Calculated properties

With HSE06 ΔSCF on r²SCAN+rVV10 geometries, we obtain for an F atom (bonded to Xe, and to Hf of the surface) of intact adsorbed XeF2 on bare monoclinic HfO2(001) (coverage 0.95 per nm²) (remark: not checked against measurements; the surface is metastable, as it has a lower form; at best metastable, as a reacted form is lower; less sure, as electrons probably drifted into a level that the hole pulls down) a core-level F 1s binding-energy shift (relative to F bonded to Xe in gaseous XeF2) of -0.11 eV.
Calculations on an F atom (bonded to Ge of the surface; F-surface Ge 1.76 Å) of reacted SF4 (split into F2S (on Ge) and 2 × F (on Ge)) on bare Ge(100) in the p(2×2) buckled-dimer reconstruction (adsorbed at an areal density of 0.78/nm²) with r²SCAN ΔSCF on r²SCAN+rVV10 geometries (remark: not checked against measurements; other products may be lower) yield a core-level F 1s binding-energy shift (relative to F bonded to S in gaseous SF4, a mean over 4 such atoms) of -5.07 eV, an initial-state part of the F 1s shift (relative to F bonded to S in gaseous SF4, a mean over 4 such atoms) of -2.35 eV and a final-state (screening) part of the F 1s shift (relative to F bonded to S in gaseous SF4, a mean over 4 such atoms) of -2.72 eV.